Simulation summary

Q: What does DFT (r2SCAN) give for the B-doped Σ13 (431)[-111] symmetric tilt grain boundary of bcc W (solute in interstitial positions, 3.91 per nm² of boundary area) (remark: the solute changed the boundary's structure)?
A: The shortest B-W distance is 2.30 Å, the shortest B-B distance is 2.74 Å, the Bader charge of the B solute is -0.92 e and the expansion normal to the boundary, relative to the clean one is 0.13 Å.